crystal; space group; case; method; lowest zone-centre optic mode frequency (negative when imaginary) [1/cm]
In2GaAsPSb; Cm; +1.12% [100]/[010] shear strain; SOGGA; 43.41